Calculated properties

Ti3Pt2Ni intermetallic in P21/m; BEEF-vdW; density of electronic states g(E) within roughly 0.4 eV on either side of the Fermi level 0.988 states/eV per atom
CoNi2Zn in I4/mmm, (100) surface, 3.5 Å film; r²SCAN; surface energy per unit area 2.02 J m⁻²
ScAlN2 (scandium aluminum nitride) in Pmc21, Hg on the Al site (Hg_Al), 1 in 8; LDA (remark: doubtful: it includes the strain energy of another functional's geometry); energy of substitution 5.50 eV
KBaHgSb (potassium barium mercury antimonide) in F-43m, (110) surface plane, 14.4 Å film; HSE; calculated Eg 1.05 eV
Ti4IrRh intermetallic in P4/mmm; GGA-PBEsol; density of electronic states g(E) within roughly 0.2 eV on either side of the Fermi level 0.420 states/eV per atom; G_VRH 98.31 GPa; polycrystalline Young's modulus (Hill) 250.9 GPa; C11 317.8 GPa; C12 126.2 GPa; C13 133.8 GPa
CaTiF6 (calcium hexafluorotitanate), thin (001)-oriented layer, about 8 Å thick; TASK; IP 10.19 eV
Nb2CrRuN2 in P4mm, neutral N vacancy (next to 1 Cr and 5 Nb), 24-atom cell, from the pure elements; r²SCAN; E_f 2.12 eV
TiTa2W4 intermetallic in C2/m, (001) surface plane, 21.3 Å film; optPBE-vdW; work function φ 4.27 eV
Ta3Sn intermetallic in P4/mmm, neutral Sn on the Ta site (Sn_Ta) (site 2 of 2), 32-atom cell; r²SCAN; avg. 1NN radial relaxation around the defect (+ outward, − inward) 0.025 angstrom; displacement d_max of the most displaced host atom 0.095 angstrom
CuAu3In5Sn3 intermetallic in Cm; r²SCAN; mean nearest-neighbour (NN) distance of gold for a coordination number of 8 2.864 angstrom; mean nearest-neighbour (NN) distance of copper for a coordination number of 8 2.768 angstrom
Co3PdNi intermetallic in R3m; PET-OMat-S (machine-learned potential); G_VRH 88.79 GPa; polycrystalline Young's modulus (Hill) 229.8 GPa; C11 337.5 GPa; C12 130.8 GPa; C13 98.06 GPa; C33 347.6 GPa
V4Zr3HfC6N2 in Pm; PET-OMAD-S (machine-learned potential); atomic volume 10.4 Å^3/atom
ZrPdSn in Pnma, (010) surface, 6.8 Å film; r²SCAN (remark: doubtful: it includes the strain energy of another functional's geometry); surface energy per unit area 1.52 J m⁻²
PtNiMn2S4O16 in C2/m; HSE; total magnetic moment per atom 0.42 μB per atom
In7GaAs8 in P2, Si substituting for As (site 4 of 4), 1 in 16; PET-OMAD-S (machine-learned potential); energy of substitution 1.17 eV
NiAgCu2In8 intermetallic in C222, Li on the Cu site (Li_Cu) (next to 8 In and 2 Ni), 1 in 6; HSE; density of electronic states g(E) within roughly 0.4 eV on either side of the Fermi level 0.327 states/eV per atom
MgCd4Se5 (magnesium cadmium selenide), thin (010)-oriented layer, about 9 Å thick ({110} on the underlying cubic axes), with Te for the outermost Se; GAM; CBM depth below vacuum 3.71 eV
SnTaVS6 (tin tantalum vanadium sulfide) in Cm, two-dimensional crystal, 2 layers; r2SCAN+D3(BJ); cleavage energy Ecl 0.38 J m⁻²
Ca2Ni2GaC (calcium nickel gallium carbide) in Immm; r²SCAN; lattice parameter a 3.995 angstrom; cell length b 6.080 angstrom; unit cell dimension c 8.789 angstrom; ρ_calc 4.344 g/cc; average nearest-neighbor distance ⟨dNN⟩ 2.140 angstrom; shortest interatomic contact 1.758 angstrom
Cu5Si2S7 in P1, As on the Si site (As_Si), 1 in 4; HSE; energy of substitution 1.77 eV
K2Cd2STe2 in C2/m, Se substituting for S, 1 in 4; HSE; calculated largest spacing between adjacent energy levels near the Fermi level 2.289 eV; calculated HOMO-LUMO energy gap ΔEHL 2.289 eV
SrCd2 in Imma, (110) surface, 4.3 Å film; SOGGA; surface energy per unit area 0.78 J m⁻²
Zr2PdZn2 intermetallic in P4/mbm, (101) surface plane, 10.0 Å film; GGA-PBEsol; density of electronic states g(E) within roughly 0.2 eV on either side of the Fermi level 0.858 states/eV per atom
Sc2Zr3Zn2 intermetallic in R3m, neutral missing Zn atom (V_Zn) (next to 4 Sc, 3 Zn and 4 Zr), 28-atom cell; HSE; density of electronic states g(E) within roughly 0.4 eV on either side of the Fermi level 0.551 states/eV per atom
Hg3Zn2S5 in Cm, neutral Hg-on-Zn antisite (site 1 of 2), 30-atom cell; r²SCAN; calculated largest spacing between adjacent energy levels near the Fermi level 0.204 eV; calculated HOMO-LUMO energy gap ΔEHL 0.204 eV
CsCrSe2 (cesium chromium selenide) in R-3m, (11-20) surface plane, 5.8 Å film; r²SCAN; surface energy per unit area 0.42 J m⁻²
PbS (lead sulfide) in P63/mmc; MACE-MPA-0 (machine-learned potential); enthalpy of formation -0.49 eV per atom [experimental value: PbS (Fm-3m): formation enthalpy = -100 kJ/mol (298 K)]
Y4SiAs2Se in I-4m2, S on the As site (S_As) (site 2 of 2), 1 in 8; GGA-PBEsol; energy of substitution -1.38 eV
Ga2TeSe in Pnma; LDA (VWN); mh* (harmonic average over directions) 0.217 m0
Mo2KO2Cl7 in C2/c; r²SCAN; enthalpy of formation -1.57 eV per atom
Cr5Al8 intermetallic in R3m, Ge on the Al site (Ge_Al) (next to 9 Al and 3 Cr), 1 in 16; LDA (remark: doubtful: it includes the strain energy of another functional's geometry); energy of substitution 0.41 eV
eta2-AlCu in C2/m; HSE; density of electronic states g(E) within roughly 0.4 eV on either side of the Fermi level 0.174 states/eV per atom